Calculated properties

At the r2SCAN+rVV10 level, one N2 molecule in Si-rich hydrogenated amorphous silicon nitride (a-SiN:H, 13 at.% H, Si52N56H16 supercell) (at one cell's lowest site, centred 2.54 Å from the nearest atom of the undisturbed glass, closest contact N to H 2.44 Å) (remark: not checked against measurements; the glass is a bond-switching model; for the intact gas, which may also react with the glass) shows an E(host + dissolved gas) − E(host) − E(free gas) of -0.21 eV and a zero-point energy (ZPE) contribution to the energy of solution of 0.04 eV.
According to binary-encounter-Bethe (BEB) theory on G0W0 levels//ωB97X-D3(BJ), gaseous TeMe(SMe) (name: (methanethiolato)(methyl)tellurium) (remark: not checked against measurements) has a total electron-impact ionization cross section at 10 eV of 0.892 Å², a total electron-impact ionization cross section at 12 eV of 2.23 Å², a total electron-impact ionization cross section at 15 eV of 4.49 Å², a total electron-impact ionization cross section at 20 eV of 8.37 Å², a total electron-impact ionization cross section at 30 eV of 13.2 Å² and a total electron-impact ionization cross section at 50 eV of 16.2 Å².
According to DD-r2SCAN, the boron-vacancy pair (B_Si–V_Si) in zinc-blende Si0.5Ge0.5 (an ordered alloy, net spin 1 μB at charge 0 and 2 μB at charge -1) (remark: the spin is unsure) has a configuration coordinate displacement ΔQ for the 0/-1 transition of 2.73 amu^½ Å and a largest shift in atomic position between the relaxed 0 and -1 charge states of 0.15 Å.
According to r2SCAN+rVV10, the etch step (*N)SiF3 + HF(g) + H2O(g) → *NH + H2O(g) + SiF4(g) (HF breaking the last Si-N back bond, with H2O as the proton's relay; once the site has reacted with 2 HF) on (0001)-oriented β-Si3N4 covered by OH and NH species at respective areal densities of 6.0 and 6.0 per nm² (1.50 nm² cell) (remark: the reference surface relaxed to a lower form; the surface is metastable, as it has a lower form) has a transition-state ZPVE relative to that of the separated reactants of 0.04 eV and a zero-point energy correction to the reaction energy from separated reactants to separated products of 0.08 eV.
According to a mean-field microkinetic model on r2SCAN+rVV10//rev-vdW-DF2 (worse than guessing on published processes), thermal-mode ALD of CoSi2, step 1 Co2(CO)8, step 2 SiH3CH3, on the CoSi2(110) growth surface with both Co and Si in the terminating layer (doses: 10 Pa for 2 s then 100 Pa for 10 s, with 5 s purges) (remark: this model missed its lab check; growth from the precursor alone may be false; the model has no sink for the precursor's carbon, so any that stays limits growth; saturation is unsure, as dense layers rebuild the surface; no growth of CoSi2; that may be false, as this functional puts deposition too far uphill) has a net Co GPC at 100 °C of 0.0079 atoms/nm² and a net Si GPC at 100 °C of 0.00 atoms/nm².
At the rev-vdW-DF2 level, the formation of Al(N(CH3)2)* and Cl* from Al(N(CH3)2)Cl* on the Al-terminated (100) facet of NiAl shows an Al-Cl bond length in the transition state (breaking bond) of 3.09 Å, a TS imaginary mode frequency with a frozen slab (absolute value) of 53 1/cm and a ZPVE correction to the forward barrier height of -0.01 eV.
According to CCSD(T)//ωB97X-D3(BJ), the gas-phase dissociative ionization e⁻ + AgCl(PMe3) → AgCl + PMe3⁺ + 2 e⁻ (remark: not checked against measurements) has a 0 K thermochemical threshold energy of 9.78 eV.
At the r2SCAN+rVV10 level, the etch step *MoI + *I → MoI2(g) (the Mo is an adatom, and takes I from the terrace) on Mo(110) with 0.9 I/nm² on the terrace (1.12 nm² cell) (remark: not checked against measurements; a higher saddle may lie on the way; the open-shell product is less sure) shows a maximum energy climb along the path through desorption, from any state to a later one of 6.81 eV.